Simulation summary

gas-phase abstraction Ru(MeCp)2 + Cl → Ru(cyclo[C(CH2)CHCHCHCH])(MeCp) + HCl; ωB97X-D3(BJ); Hirshfeld charge on the Ru in the first product 0.30 e; Cl-H distance (new bond in the second product) 1.28 Å; Cl-H Mayer bond order (new bond in the second product) 0.99; Hirshfeld charge on the Cl in the second product -0.13 e